Calculated properties

The reaction Zr(CH3CN)2* + 4 F* → Zr vacancy + ZrF4(CH3CN)2(g) at a top Zr atom (originally bonded to 6 F; already out on the surface, 6.4 Å from its lattice site) on fluorine-terminated m-ZrO2(-111) with a F surface density of 18.0 nm⁻² (rebuilt surface geometry, in-plane cell area 1.33 nm²) was studied in RPBE//r2SCAN+rVV10 (remark: not checked against measurements; a state may be metastable; includes a rearrangement of the surface; the surface has many rebuilt forms, and lower ones may exist; the surface is metastable, as it has a lower form), where its ΔE_des of the etch product equals 0.66 eV.
The reaction Sn(N2H4)2* + 4 F* → Sn vacancy + SnF4(N2H4)2(g) at a top Sn atom (originally bonded to 6 F) on (001) facet of SnF4 (1.65 nm² surface cell) was studied in rev-vdW-DF2//r2SCAN+rVV10 (remark: not checked against measurements), where its ΔE_des of the etch product equals 3.93 eV.
Within RPBE//r2SCAN+rVV10, the reaction Zr(NH2)2* + 2 F* → ZrF2(NH2)2(g) at the added Zr atom (originally bonded to 6 F) on β-ZrF4(100) with one added ZrF4 unit (1.54 nm² cell) (remark: not checked against measurements; a state may be metastable) is found to have a ΔE_des of the etch product of 0.59 eV.
Within rev-vdW-DF2//r2SCAN+rVV10, the reaction Sr(HCOO)* + F* → Sr vacancy + SrF(HCOO)(g) at a top Sr atom (originally bonded to 7 F) on (111) facet of SrF2 (1.29 nm² surface cell) (remark: not checked against measurements) is found to have a ΔE_des of the etch product of 5.65 eV.
The reaction Ga(PMe3)* + 3 F* → GaF3(PMe3)(g) at the added Ga atom (originally bonded to 6 F) on GaF3(01-12) with one added GaF3 unit (2.01 nm² cell) was studied in RPBE//r2SCAN+rVV10 (remark: not checked against measurements; a state may be metastable), where its ΔE_des of the etch product equals 1.13 eV.
Within ωB97M-V//r2SCAN+rVV10, the reaction Al(dmae)3* → Al vacancy + Al(dmae)3(g) (dmae = 2-dimethylaminoethoxide) at a top Al atom (originally bonded to 3 O and 3 F) on fluorinated α-Al2O3(0001) with 15.3 F/nm² (1.37 nm² surface cell) (remark: not checked against measurements; a state may be metastable; crowded by its periodic images) is found to have a ΔE_des of the etch product of 3.61 eV.
Within RPBE//r2SCAN+rVV10, the reaction La(DME)* + 3 Cl* → La vacancy + LaCl3(DME)(g) (DME = 1,2-dimethoxyethane) at a top La atom (originally bonded to 8 Cl) on (10-10) facet of LaCl3 (1.96 nm² surface cell) (remark: not checked against measurements) is found to have a ΔE_des of the etch product of 1.03 eV.
The reaction Y(CH3)2* + F* → YF(CH3)2(g) at the added Y atom (originally bonded to 6 F) on YF3(010) with one added YF3 unit (1.66 nm² cell) was studied in ωB97M-V//r2SCAN+rVV10 (remark: not checked against measurements), where its ΔE_des of the etch product equals 3.11 eV.
Within RPBE//r2SCAN+rVV10, the reaction Hf(NH2)4* → Hf vacancy + Hf(NH2)4(g) at a top Hf atom (originally bonded to 4 O and 3 Cl) on chlorinated (-111) facet of m-HfO2 carrying 9.2 Cl per square nanometre (1.31 nm² surface cell) (remark: not checked against measurements; includes the strain of a crowded layer; may include a rearrangement of the surface) is found to have a ΔE_des of the etch product of 2.00 eV.
Within HSE06-D3(BJ)//r2SCAN+rVV10, the reaction Cu(acac)* → Cu vacancy + Cu(acac)(g) at a top Cu atom (originally bonded to 3 Br) on (110) facet of CuBr (1.78 nm² surface cell) (remark: not checked against measurements; the whole slab distorted, so it may not be the real surface) is found to have a ΔE_des of the etch product of 2.40 eV.
Within RPBE//r2SCAN+rVV10, the reaction Al(C2H5)3* → Al vacancy + Al(C2H5)3(g) at a top Al atom (originally bonded to 5 F) on α-AlF3(11-20) (1.39 nm² cell) (remark: not checked against measurements; a state may be metastable) is found to have a ΔE_des of the etch product of -0.15 eV.
The reaction Ti(tfac)4* + 4 H* (on O) → Ti vacancy holding 4 H + Ti(tfac)4(g) (tfac = trifluoroacetylacetonate) at a top Ti atom (originally bonded to 5 O) on bare rutile-phase TiO2(110) slab (1.15 nm² surface cell) was studied in RPBE//r2SCAN+rVV10 (remark: not checked against measurements; crowded by its periodic images; sensitive to the slab's thickness), where its ΔE_des of the etch product equals -2.17 eV.
The reaction ZrH3* + F* → Zr vacancy + ZrH3F(g) at a top Zr atom (originally bonded to 6 F) on (-111) face of β-ZrF4 (1.80 nm² surface cell) was studied in ωB97M-V//r2SCAN+rVV10 (remark: not checked against measurements), where its ΔE_des of the etch product equals 3.11 eV.
Within rev-vdW-DF2//r2SCAN+rVV10, the reaction Fe* + 3 F* → Fe vacancy + FeF3(g) at a top Fe atom (originally bonded to 5 F) on FeF3(01-12) surface at its five-coordinated site (1.33 nm² surface cell) (remark: not checked against measurements) is found to have a ΔE_des of the etch product of 3.95 eV.
Within RPBE//r2SCAN+rVV10, the reaction Cu(NH3)2* + Cl* → Cu vacancy + CuCl(NH3)2(g) at a top Cu atom (originally bonded to 3 Cl) on (110) facet of CuCl (1.60 nm² surface cell) (remark: not checked against measurements; a state is an ion pair, not a neutral adsorbed molecule; the whole slab distorted, so it may not be the real surface) is found to have a ΔE_des of the etch product of 1.04 eV.
Within HSE06-D3(BJ)//r2SCAN+rVV10, the reaction Hf(PMe3)2* + 4 F* → Hf vacancy + HfF4(PMe3)2(g) at a top Hf atom (originally bonded to 6 F) on amorphous HfOF2 model (1.39 nm² surface cell) (remark: not checked against measurements; a state may be metastable; one site of one small amorphous model) is found to have a ΔE_des of the etch product of 3.35 eV.